Mn2FeSn3 [Cmmm], Sn-site Cd (site 1 of 2), 1 in 18 / r²SCAN+rVV10 / DOS near EF (about ±0.4 eV) 0.533 states/eV per atom / spin polarization near EF -14.49 % / total spin moment per cell 52.23 Bohr magnetons / maximum spin magnetic moment on a single atom 3.549 Bohr magnetons